DFT results

Formula, Symmetry, Case, Functional, DFT (RPBE) adsorption energy for S* [eV]
(20-1) monoclinic NdCu2Sn2 surface, C2/m, slab: large, RPBE, -2.26